DFT results

- TaMnPt2 (112) surface in I4/mmm, No. 139: r2SCAN work function φ 4.81 eV